Computed values

[r2SCAN] Zr2Au (space group No. 139): zz component of the Zr electric-field-gradient tensor in its principal axis system = 0.42 ×10²¹ V/m², ηQ(Zr) = 0.00, Zr NQCC (absolute value) = 1.77 MHz, highest Zr NQR frequency = 0.530 MHz
[r2SCAN+rVV10] Tl2CS3 (space group No. 15): zz component of the Tl electric-field-gradient tensor in its principal axis system = -10.2 ×10²¹ V/m², ηQ(Tl) = 0.70, zz component of the C electric-field-gradient tensor in its principal axis system = 2.53 ×10²¹ V/m², ηQ(C) = 0.08
[r2SCAN] Sc2Rh5ZnGe2 (space group No. 127): zz component of the Sc electric-field-gradient tensor in its principal axis system = -2.11 ×10²¹ V/m², ηQ(Sc) = 0.31, Sc NQCC (absolute value) = 11.2 MHz, highest Sc NQR frequency = 2.38 MHz, zz component of the Zn electric-field-gradient tensor in its principal axis system = -0.21 ×10²¹ V/m², ηQ(Zn) = 0.00
[r2SCAN+rVV10] HgBe2In2I6 (space group P-1): zz component of the Be electric-field-gradient tensor in its principal axis system = 0.23 ×10²¹ V/m², ηQ(Be) = 0.91, Be NQCC (absolute value) = 0.293 MHz, highest Be NQR frequency = 0.166 MHz, zz component of the In electric-field-gradient tensor in its principal axis system = -9.76 ×10²¹ V/m², ηQ(In) = 0.41
[r2SCAN] LaY5Al3 (space group No. 189): zz component of the La electric-field-gradient tensor in its principal axis system = 10.0 ×10²¹ V/m², ηQ(La) = 0.00, La NQCC (absolute value) = 50.0 MHz, highest La NQR frequency = 10.7 MHz
[r2SCAN] Pt7ZnGe2 (space group I4/mmm): zz component of the Zn electric-field-gradient tensor in its principal axis system = -0.18 ×10²¹ V/m², ηQ(Zn) = 0.00, Zn NQCC (absolute value) = 0.528 MHz, highest Zn NQR frequency = 0.158 MHz, zz component of the Ge electric-field-gradient tensor in its principal axis system = 0.71 ×10²¹ V/m², ηQ(Ge) = 0.00
[r2SCAN] Ac2RuO5 (space group I4/m): zz component of the Ac electric-field-gradient tensor in its principal axis system = 11.6 ×10²¹ V/m², ηQ(Ac) = 0.98, zz component of the Ru electric-field-gradient tensor in its principal axis system = 29.1 ×10²¹ V/m², ηQ(Ru) = 0.00, Ru NQCC (absolute value) = 324 MHz, highest Ru NQR frequency = 97.2 MHz
[r2SCAN+rVV10] AgPb2Cl5 (space group No. 15): zz component of the Ag electric-field-gradient tensor in its principal axis system = -2.70 ×10²¹ V/m², ηQ(Ag) = 0.73, zz component of the Pb electric-field-gradient tensor in its principal axis system = 5.73 ×10²¹ V/m², ηQ(Pb) = 0.34
[r2SCAN] BaPdGa2Ge (space group No. 107): zz component of the Ge electric-field-gradient tensor in its principal axis system = -0.52 ×10²¹ V/m², ηQ(Ge) = 0.00, Ge NQCC (absolute value) = 2.46 MHz, highest Ge NQR frequency = 0.410 MHz
[r2SCAN] SrAuIn2 (space group No. 11): zz component of the Sr electric-field-gradient tensor in its principal axis system = 2.80 ×10²¹ V/m², ηQ(Sr) = 0.96, Sr NQCC (absolute value) = 20.7 MHz, highest Sr NQR frequency = 3.17 MHz
[r2SCAN+U] Na2LiMnCl6 (space group No. 1): zz component of the Li electric-field-gradient tensor in its principal axis system = -0.153 ×10²¹ V/m², ηQ(Li) = 0.12, Li NQCC (absolute value) = 0.148 MHz, highest Li NQR frequency = 0.074 MHz, zz component of the Mn electric-field-gradient tensor in its principal axis system = -2.78 ×10²¹ V/m², ηQ(Mn) = 0.03
[r2SCAN] Pd7ZnBi2As2 (space group No. 12): zz component of the Bi electric-field-gradient tensor in its principal axis system = -21.5 ×10²¹ V/m², ηQ(Bi) = 0.26, Bi NQCC (absolute value) = 219 MHz, highest Bi NQR frequency = 36.3 MHz, zz component of the As electric-field-gradient tensor in its principal axis system = -6.51 ×10²¹ V/m², ηQ(As) = 0.09